Formula & Space group & System & Theory & Remark & Formation energy [eV] \\
\hline
Bi4SeS & P-3m1 & neutral S vacancy, 36-atom cell, from the pure elements & PET-OMAD-S (machine-learned potential) & doubtful: it includes the strain energy of another functional's geometry & 1.2 \\